Simulation summary

the Mo monomer on a monolayer of Pt strained pseudomorphically to Ru(0001) was studied in r²SCAN+rVV10 (remark: the added element's arrangement is assumed), where its nearest-neighbour distance to Pt at the preferred adsorption site equals 2.60 Å, its adatom z coordinate at its ground-state site, with the clean surface's topmost atom at z = 0 equals 2.07 Å, its net Bader charge at the lowest-energy adsorption site equals 0.83 e, its magnitude of the adatom's Hirshfeld magnetic moment (spin only) at the lowest-energy site equals 3.40 μB and its energy cost of moving from the fcc to the hcp hollow equals -0.025 eV.
A N–vacancy defect pair (NC–VC) in cubic diamond (carbon) (charge -2, spin 1/2, about Cs symmetry, nucleus: C with 3 C at 1.48 to 1.51 Å, with the most spin, mean of 2 alike) was studied in HSE06 hybrid DFT, where its ¹³C Fermi contact term a equals 227 MHz, its b(¹³C) (where A∥ = a + 2b) equals 41.6 MHz, its ∫(ρ↑ − ρ↓) dV over the atom's Voronoi cell equals 0.392 electrons, its spin-up minus spin-down s occupation in the atom's PAW sphere equals 0.038 electrons and its PAW-sphere p spin population of the atom equals 0.232 electrons.
Within r2SCAN meta-GGA, an O atom (bonded to 1 In and 3 Zn; 3.94 Å from the defect) at interstitial H (charge +1; as a hydroxyl; nearest metals Zn at 2.4 Å, In at 2.5 Å, Zn at 2.6 Å, In at 2.6 Å and In at 2.7 Å) in a-In-Zn-O (cation ratio In:Zn = 1:1) (remark: not checked against measurements; a learned potential made the glass; without the cell's charged background, about 0.2 eV higher per unit of positive charge; with the core hole its sign may differ) is found to have an O 1s binding energy shift in the initial-state approximation, relative to the O mean in the pristine film of -0.07 eV and an initial-state ΔBE(O 1s) vs. the same atom without the defect of 0.32 eV.
Within RPBE//rev-vdW-DF2, Ti(NH₂)F₄(ads) → Ti(NH)F₄(ads) + H(ads) on TiN(100) with mixed N/Ti termination is found to have an activation barrier relative to the adsorbed reactant of 1.38 eV.
the reaction MoH2Cp2* + H* → MoH2(Cp)* + CpH* on Mo(321) was studied in optB88-vdW//rev-vdW-DF2 (remark: this method puts whole depositions too far uphill), where its reaction energy for separately adsorbed reactants and products equals -0.46 eV.
Within DFT (PBEsol), nickel monoaluminide in Pm3̄m (in shear on (123) along [11-1], other stresses relaxed) (remark: the same calculation in r2SCAN missed its lab check) is found to have an ideal shear strength (first maximum of the true stress) of 11.6 GPa.
an extra Ru atom in amorphous Si3N4 (charge -1, Fermi level at mid-gap, mean over cells' lowest sites) was studied in PBEsol on r²SCAN geometries (remark: not checked against measurements; a learned potential made the glass; the guest binds to a flaw of the glass in some cells), where its E_sol (ref. bulk Ru) equals 2.66 eV and its E_sol (ref. free Ru atom) equals -5.11 eV.
Within HSE06 on r²SCAN geometries, an O atom (bonded to 1 In and 3 Zn; 3.20 Å from the defect) at interstitial H (charge -1; as H on metal; nearest metals Zn at 1.6 Å, Zn at 1.7 Å, Zn at 2.4 Å, Zn at 2.6 Å and Zn at 3.1 Å) in amorphous In-Zn oxide (In:Zn = 1:5) (remark: such values missed their lab check; a learned potential made the glass; usually not the lowest form at this charge) is found to have a ¹⁷O C_Q of -2.47 MHz.
the Σ37 (610)[001] symmetric tilt grain boundary in rock-salt MgO was studied in r2SCAN meta-GGA (remark: not checked against measurements), where its Griffith work of fracture to the crystal's plain, relaxed surfaces equals 1.05 J/m² and its ideal brittle fracture energy of the perfect lattice on the GB planes equals 2.69 J/m².
Within r²SCAN+rVV10, NH₂ adsorbate on the (010) face of fluorinated β-Ga₂O₃, 2.9 terminal F/nm² and 8.7 bridging F/nm² (coverage 0.73 per nm², intact) (remark: the surface is metastable, as it has a lower form) is found to have a deformation energy of the surface of 0.52 eV, an adsorbate strain energy (distortion/interaction analysis) of 0.12 eV, an interaction energy of the deformed adsorbate and surface of -2.46 eV, a ΔEc,nl on adsorption (nonlocal dispersion term) of -0.11 eV, a change in zero-point vibrational energy on adsorption of 0.15 eV and a highest normal-mode wavenumber of the adsorbate in the harmonic approximation of 3554 1/cm.
Within ωB97M-V/SMD//B3LYP-D4 with no outer waters, [Ru(C₂H₃N₃)(OH)(H₂O)₄]²⁺ in aqueous solution (octahedral, doublet, ligand bound by 1 ring N, protonated at ring N; ligand, in any protonation state: 1,2,3-triazole) is found to have a highest occupied MO energy of -9.598 eV, a lowest unoccupied MO energy (orbital may be spatially diffuse) of -0.834 eV, a solvation energy ΔE_solv in implicit solvent of -856.6 kJ mol⁻¹ and a total dipole moment (COM origin) of 4.95 D.
Co(EtCp) adsorbed on Al/Co-terminated CoAl(110) was studied in optB88-vdW//rev-vdW-DF2 (remark: the same calculation in rev-vdW-DF2 missed its lab check), where its ΔEf (vs. Co(s), CH₄(g), H₂(g)) equals 5.79 eV.
Butanethiol adsorbed on β-Si3N4(0001) with 6.0 Cl and 6.0 NH per nm² (1.50 nm² cell) was studied in ωB97M-V//r²SCAN+rVV10 (remark: not checked against measurements), where its energy of molecular adsorption, with negative values meaning bound equals -0.42 eV.
Within r²SCAN+rVV10, a Cl atom (in ClMoO2; bonded to Mo; accepting an H bond from O) of the adsorbed product of the step O-H* + MoO2Cl2 → O-MoO2Cl* + HCl on hydroxylated monoclinic HfO2(001), with 7.6 bridging OH per nm² (coverage 0.95 per nm²) (remark: the product may have lower forms) is found to have a Cl–Mo bond length of 2.37 Å, an accepted H-bond length (H···acceptor, O donor) of 2.48 Å and a Δz above the uppermost heavy atom of the adsorbate-free surface of 1.8 Å.
Within LDA on r²SCAN+rVV10 geometries, a free-standing ZrO₂ slab (parent phase: monoclinic P21/c, orientation: (100), cation layers: 6) (1×2 cell, bare) (remark: not checked against measurements) is found to have a specific surface energy (mean of both faces) of 1.82 J/m², an E − E(bulk monoclinic P21/c) of 523.3 meV per cation and an abs(E_vac(top face) − E_vac(bottom face)) of 0.00 eV.
Within PBE0-D3(BJ), gaseous BCl2(OMe) is found to have a dipole moment of 2.35 D, a highest occupied molecular orbital eigenvalue, ε_HOMO of -8.94 eV, a calculated HOMO-LUMO energy gap of 8.55 eV, an E_ZPE of 130.4 kJ mol⁻¹, a S⦵(298 K) of 334 J/(mol K) and a strongest infrared absorption peak, harmonic wavenumber of 1384 1/cm.
the electron-induced breakup of a free CF₃CH₂OH molecule into structurally rearranged OCH₂CF₃⁺, a neutral hydrogen atom and 2 outgoing electrons (parent molecule: 2,2,2-trifluoroethanol) was studied in PBE0-D3(BJ)//ωB97X-D3(BJ), where its reaction threshold energy from thermochemistry at 0 K equals 12.26 eV.
Within RPBE//rev-vdW-DF2, the reaction Rh(C2H4)2(Cp)* → Rh(cyclo[CCHCHCHCH])(C2H4)2* + H* on Rh(111) precovered with 12.7 H per nm² (1.57 nm² cell) (remark: any barrier to entering the layer is left out) is found to have a transition-state energy referenced to the vapor-phase reactant of 0.96 eV.
Rh_n (n = 2) on O-precovered W(110) (½ ML O in threefold hollows, 2×1 periodicity) (lowest form found, including any reaction with the surface) was studied in RPBE (remark: the same calculation in r2SCAN+rVV10 missed its lab check; it reacts with the surface, and a lower structure may well be missing), where its −E_form per atom of the adsorbed cluster, relative to isolated adatoms (positive = stable) equals 0.00 eV, its E_form per atom (vs. bulk metal) equals 0.51 eV and its per-atom atomisation energy of the adsorbed cluster into gas-phase atoms, leaving the clean slab equals 4.48 eV.
the reaction Mo3Si(s) + MoO2Cl2(g) → MoCl2(s) + SiO2(s) + 3 Mo(s) was studied in rev-vdW-DF2 (remark: this method missed its lab check, putting depositions too far uphill), where its ΔEel for the reaction equals -3.62 eV, its Gibbs reaction energy at 200 °C, all gases at 1 bar each equals -2.40 eV, its Gibbs reaction energy at 300 °C, all gases at 1 bar each equals -2.17 eV and its Gibbs reaction energy at 400 °C, all gases at 1 bar each equals -1.94 eV.
Cl hopping between interstitial positions in ruthenium monoaluminide in Pm3̄m was studied in r²SCAN + harmonic transition-state theory (remark: not checked against measurements; the small cell strains the saddle, raising its energy; most of the impurity would be trapped at vacancies, so a measured diffusivity would be lower), where its log₁₀[D(100 °C)/(m² s⁻¹)] equals -25.6, its log₁₀[D(400 °C)/(m² s⁻¹)] equals -17.0, its log₁₀[D(800 °C)/(m² s⁻¹)] equals -13.0, its diffusion Ea (local Arrhenius slope, 400 °C) equals 1.43 eV and its base-10 logarithm of the Arrhenius prefactor for diffusion in m²/s at 400 °C equals -6.3.
An O atom (of a hydroxyl; neighbours Ga at 1.88 Å (which has 4 O), Ga at 2.04 Å (5 O); H at 0.966 Å; 0.97 Å from the defect) at interstitial H (charge -1; as a hydroxyl; nearest metals Ga at 2.5 Å, Ga at 2.6 Å, Ga at 2.9 Å, Ga at 3.0 Å and Zn at 3.2 Å) in amorphous mixed oxide of indium, gallium and zinc in the atomic proportions 1:2:1 was studied in r²SCAN ΔSCF (remark: a learned potential made the glass; metals trap two of the electrons, and in HSE06 such forms are almost never as stable as charge +1; without the cell's charged background, about 0.2 eV higher per unit of positive charge), where its O 1s core-level shift (CLS) from the mean O binding energy in the pristine film equals 1.77 eV.
a dangling bond of O3≡Si• type near the SiO₂/Si₀.₅Ge₀.₅(001) interface (Si₀.₅Ge₀.₅ strained to Si) (3.2 Å into the amorphous SiO2 from interface 2) was studied in HSE06 hybrid DFT (remark: one site in one model; this method missed its lab check), where its effective correlation energy U_eff at charge state 0 equals 1.40 eV.
gaseous Ru(allyl)Br(CO)2 (name: (allyl)bromodicarbonylruthenium) was studied in B2GP-PLYP-D3(BJ)//ωB97X-D3(BJ) (remark: not checked against measurements), where its vertical ionization energy equals 8.32 eV, its adiabatic ionization energy equals 8.17 eV, its vertical first electron affinity equals 1.52 eV, its adiabatic electron affinity (EA_a) equals 2.09 eV and its vertical detachment energy of the anion equals 2.52 eV.